[r2SCAN meta-GGA] triclinic Zr5C3Sn2 in P-1, neutral Zr vacancy (V_Zr) (site 2 of 3), 30-atom cell: N(E) within ~0.4 eV of EF = 0.319 states/eV per atom
[r2SCAN+D3(BJ)+SOC] rhombohedral Y4PdAg2Ga(10-10) surface in R-3m, 5.8 Å film (remark: doubtful: it includes the strain energy of another functional's geometry): specific surface energy = 1.39 J/m^2
[HSE06 hybrid DFT] GdSi in Pnma, (010) surface, 3.8 Å film (remark: doubtful: it includes the strain energy of another functional's geometry): specific surface energy = 1.23 J/m^2
[r2SCAN meta-GGA] TaNi5 in Cmmm: calculated energy band gap = 0.00 eV
[r2SCAN+rVV10] NbNi2 in Fd-3m, Au substituting for Ni, 1 in 16: N(E) within ~0.4 eV of EF = 0.942 states/eV per atom, spin polarization P close to the Fermi level = 8.20 %, net spin magnetization integrated over the cell = 11.07 μ_B, maximum spin magnetic moment on a single atom = 0.645 μ_B
[HSE12s] monoclinic ScGaO3 in C2/c, O-site P (P_O) (next to 1 Ga and 2 Sc), 1 in 24: calculated largest spacing between adjacent energy levels near the Fermi level = 1.792 eV, calculated gap between the highest occupied and lowest unoccupied levels = 1.792 eV, net spin magnetization integrated over the cell = 1 μ_B, maximum spin magnetic moment on a single atom = 0.405 μ_B
[r2SCAN+D3(BJ)] Sc2Sb2Se3Te3 in Cm: volume per atom = 28.2 A^3/atom
[r2SCAN+rVV10] monoclinic TaSe2 in Cm: N(E) within ~0.4 eV of EF = 0.535 states/eV per atom